DFT results

Crystal & Symmetry & Functional & Remark & Net moment [μB per atom] \\
\hline
ZnCN2 & I-4m2 & HSE06 & - & 0.00 \\
LiMg2Al & Fm-3m & r2SCAN & - & 0.00 \\
Hf4CN3 & R-3m & PBEsol & - & 0.00 \\
CaZr₂CF₄ & P3̄m1 & r²SCAN+rVV10 & - & 0.00 \\
NaLi2Sb & Imm2 & r2SCAN & - & 0.00 \\
TcRhSb2 & Pmn21 & r²SCAN+rVV10 & - & 0.00 \\
sodium germanide & C2/c & r2SCAN & - & 0.00 \\
Pb4CdTe5 & I4 & r²SCAN+rVV10 & - & 0.00 \\
Y₂SiCl₂ & P6₃mc & r²SCAN+rVV10 & - & 0.00 \\
NaCaCu₂P₂ & P3̄m1 & r2SCAN & - & 0.00 \\
Ba₃CaTi₄O₁₂ & Pmm2 & r2SCAN & - & 0.00 \\
Pd₅AgP & P4/mmm & r²SCAN+rVV10 & - & 0.00 \\
Th3CO & P3m1 & r2SCAN & the magnetic order is undecided & 0.09 \\
LuZrCN & P4/mmm & r2SCAN & - & 0.00 \\
silver antimony selenide & Fd3̄m & r2SCAN & - & 0.00 \\
niobium oxide dichloride & Pmn2₁ & r2SCAN & - & 0.00 \\
NaPtTl & F4̄3m & r2SCAN & - & 0.00 \\
Na5(CN2)2(N3) & Cm & r²SCAN+rVV10 & - & 0.00 \\
BiCdSe₂I & C2/m & r²SCAN+rVV10 & - & 0.00 \\
Cu₃S₈ & R3̄ & PBEsol & - & 0.00 \\
NiAs-type PtSn & P6₃/mmc & r2SCAN & - & 0.00 \\
Li₆Ba₂Au & P4mm & r²SCAN+rVV10 & - & 0.00 \\
Li₄PdCd₃ & I4/mmm & r2SCAN & - & 0.00 \\
KAuS₂ & Pmmm & r²SCAN+rVV10 & - & 0.00 \\
Au₃NbTe₄ & P4̄3m & r2SCAN & - & 0.00 \\
TiHg & P4/nmm & PBE & - & 0.00 \\
Cs₂NaYH₆ & Fm3̄m & r²SCAN+rVV10 & - & 0.00 \\
TiNbIn & I4mm & r²SCAN+rVV10 & - & 0.00 \\
HfSn & P2₁3 & PBEsol & - & 0.00 \\
AuSbBr₄ & C2 & r2SCAN & - & 0.00 \\
Tl₃(BH₄)Cl₂ & Amm2 & vdW-DF-cx & - & 0.00 \\
SrCuSi3 & I4mm & r2SCAN & - & 0.00 \\